First-principles data

A neutral arsenic antisite on the manganese site in SrMn2As2 (space group P-3m1, trigonal) ((0001) biaxial strain ε = -1.6% (indexed on the ordered crystal's axes), 30 atoms per cell) was studied in rSCAN, where its density of states within about 0.4 eV of the Fermi energy equals 0.159 states/eV per atom, its spin polarisation near the Fermi level equals -31.88 %, its total spin moment per cell equals 3.609 Bohr magnetons and its largest atomic spin magnetic moment equals 4.011 Bohr magnetons.
Within r2SCAN meta-GGA, zirconium at the tantalum position (next to 3 C) in Ta4CN (space group P-3m1, trigonal) (sublattice concentration 1/16) is found to have a density of states within about 0.4 eV of the Fermi energy of 0.321 states/eV per atom.
Within DFT (PBE), neutral oxygen at an interstitial site in Ti2Al5 (space group R-3m, rhombohedral) (supercell size: 28 atoms) is found to have a density of states within about 0.4 eV of the Fermi energy of 0.651 states/eV per atom.
Nickel at the silicon position in LuRu2Si2 (space group I4/mmm, tetragonal) (sublattice concentration 1/10) was studied in optB88-vdW, where its density of states within about 0.4 eV of the Fermi energy equals 0.622 states/eV per atom.
Si3CGe2 (space group Cm, monoclinic) was studied in GFN1-xTB (tight binding), where its density of states within about 0.4 eV of the Fermi energy equals 0.052 states/eV per atom.
Within DFT (PBEsol), BaSrSi4 (space group P2/m) is found to have a density of states within about 0.4 eV of the Fermi energy of 0.296 states/eV per atom.
Nb substituting for Ta in Ta2VC3 (space group I4/mmm) (25% Nb) was studied in TPSS (remark: doubtful: the k-mesh, or the interpolation on it, may be too coarse), where its density of states within about 0.4 eV of the Fermi energy equals 0.448 states/eV per atom.
Cadmium at the palladium position in PdNi (space group R-3m, rhombohedral) (25% Cd doping) was studied in DFT (PBE), where its density of states within about 0.4 eV of the Fermi energy equals 1.316 states/eV per atom, its spin polarisation near the Fermi level equals -55.25 %, its total spin moment per cell equals 3.377 Bohr magnetons and its largest atomic spin magnetic moment equals 0.835 Bohr magnetons.
Within SCAN, molybdenum at the hafnium position in HfNbCN (space group R3m, rhombohedral) (sublattice concentration 1/7) is found to have a density of states within about 0.4 eV of the Fermi energy of 0.310 states/eV per atom.
Tin at the germanium position (4-fold site) in BaHfGe2Cl (space group Cc, monoclinic) (25% Sn doping) was studied in DFT (PBEsol), where its density of states within about 0.4 eV of the Fermi energy equals 0.441 states/eV per atom.
A neutral Th vacancy in ThGeSe (space group I4/mmm) (30-atom cell) was studied in LAK (remark: doubtful), where its density of states within about 0.4 eV of the Fermi energy equals 0.288 states/eV per atom.
Ti3Ta3Al2C4 (space group P3m1, trigonal) was studied in DFT-LDA, where its density of states within about 0.4 eV of the Fermi energy equals 0.371 states/eV per atom.
NbMo3S4Se4 (space group Pm) was studied in r2SCAN+D3(BJ), where its density of states within about 0.4 eV of the Fermi energy equals 0.297 states/eV per atom.
KNaMn2Fe2As4 (space group Cmm2) was studied in DFT (PBE), where its density of states within about 0.4 eV of the Fermi energy equals 0.629 states/eV per atom, its spin polarisation near the Fermi level equals -27.22 % and its largest atomic spin magnetic moment equals 1.892 Bohr magnetons.
Lead at the zirconium position in HfZr2N3 (space group P-3m1, trigonal) (sublattice concentration 1/8) was studied in r2SCAN meta-GGA, where its density of states within about 0.4 eV of the Fermi energy equals 0.278 states/eV per atom.
Nb3Al8 (space group C2/m) was studied in r2SCAN meta-GGA, where its density of states within about 0.4 eV of the Fermi energy equals 0.387 states/eV per atom.
Within LAK, TaNb2W3C5 (space group Cm, monoclinic) is found to have a density of states within about 0.4 eV of the Fermi energy of 0.361 states/eV per atom.
A neutral S-on-Sn antisite (next to 6 S) in Sn2S3Te (space group P3m1) (24-atom cell) was studied in r2SCAN+rVV10, where its density of states within about 0.4 eV of the Fermi energy equals 0.248 states/eV per atom.
Within DFT (PBEsol), L12 Pd3Pt (space group Pm-3m, cubic) (remark: doubtful) is found to have a density of states within about 0.4 eV of the Fermi energy of 1.581 states/eV per atom.
A neutral copper vacancy in CuRh2S4 (space group I4_1/amd, tetragonal) (supercell size: 28 atoms) was studied in revPBE (remark: doubtful), where its density of states within about 0.4 eV of the Fermi energy equals 0.610 states/eV per atom.
Mg substituting for Ga (3-fold site) in GaAlNAs (space group P3m1) (12.5% Mg) was studied in DFT (PBE), where its density of states within about 0.4 eV of the Fermi energy equals 0.091 states/eV per atom.
NaSn2As2 (space group R-3m, rhombohedral) was studied in DFT (PBE), where its density of states within about 0.4 eV of the Fermi energy equals 0.284 states/eV per atom.
Silver at the gold position (5-fold site) in ThAu2Al2 (space group Cmme, orthorhombic) (sublattice concentration 1/12) was studied in r2SCAN meta-GGA, where its density of states within about 0.4 eV of the Fermi energy equals 0.377 states/eV per atom.
Ti3Mo3C2N4 (space group P3m1) was studied in DFT (PBE), where its density of states within about 0.4 eV of the Fermi energy equals 0.431 states/eV per atom.
Within DFT (PBEsol), a neutral vanadium vacancy in VTaNbC3 (space group P3m1, trigonal) (supercell size: 24 atoms) is found to have a density of states within about 0.4 eV of the Fermi energy of 0.332 states/eV per atom.
Arsenic at the tellurium position in ordered In0.5Ga0.5Te (space group R-3m, rhombohedral) (12.5% As doping) was studied in DFT (PBE), where its density of states within about 0.4 eV of the Fermi energy equals 0.369 states/eV per atom.
Within r2SCAN meta-GGA, hafnium at the sodium position in NaPd3O4 (space group Pm-3n, cubic) (sublattice concentration 1/4) is found to have a density of states within about 0.4 eV of the Fermi energy of 0.201 states/eV per atom.
Within r2SCAN meta-GGA, As substituting for P (3-fold site) in MoNiP (space group P-62m) (16.7% As) is found to have a density of states within about 0.4 eV of the Fermi energy of 0.632 states/eV per atom.
Cr2MoWN4 (space group Fmm2) was studied in PW91 (remark: doubtful), where its density of states within about 0.4 eV of the Fermi energy equals 0.672 states/eV per atom.
AlVRe2 (space group F-43m, cubic) was studied in MS2, where its density of states within about 0.4 eV of the Fermi energy equals 0.887 states/eV per atom and its excess enthalpy over a mechanical mixture of Fm-3m AlRe3 and Fm-3m AlV3 equals -77.74 meV atom⁻¹.
Ti3MoAl8 (space group Imm2, orthorhombic) was studied in r2SCAN meta-GGA, where its density of states within about 0.4 eV of the Fermi energy equals 0.511 states/eV per atom.
A neutral silicon antisite on the germanium site (site 5 of 5) in ordered Sn0.125Ge0.625Si0.25 (space group P3m1, trigonal) (supercell size: 32 atoms) was studied in DFT (PBEsol), where its density of states within about 0.4 eV of the Fermi energy equals 0.085 states/eV per atom.